Calculated properties

DFT-HSE06 gives strontium orthogermanate (Pna2₁) a theoretical energy band gap of 5.47 eV.

DFT-r2SCAN predicts that Mn₂SbTe (P6̄m2) has a theoretical energy band gap of 0.00 eV.